At the r2SCAN meta-GGA level, a Ti₆Cu₈O₃(21̄1̄2) slab in P3̄, No. 147 shows a surface energy of 1.49 J/m2.
At the r2SCAN meta-GGA level, the (01-11) surface of Ca10(AsO4)6(O2) in P-3 (remark: may be polar) shows a surface energy of 0.88 J/m2.
According to r2SCAN meta-GGA, a CoFe₅N₆(1 0 2̄) slab in C2, No. 5 has a surface energy of 1.61 J/m2.
According to r2SCAN meta-GGA, a C15 ScNi₂(1 0 0) slab (no spin) has a surface energy of 2.04 J/m2.
According to r2SCAN meta-GGA, a TlAgMgHgS₄(1 0 2) slab in I4̄, No. 82 has a surface energy of 0.42 J/m2.
According to r²SCAN+rVV10, a KInTe₂(112̄6) slab in R3̄m, No. 166 has a surface energy of 0.30 J/m2.
At the r2SCAN meta-GGA level, a Sr₂Fe₄GeAs₃(1 3 1) slab in Pmn2₁, No. 31 shows a surface energy of 0.71 J/m2.
At the r2SCAN meta-GGA level, an YZrRe₄(112̄2) slab in P6₃mc, No. 186 shows a surface energy of 2.73 J/m2.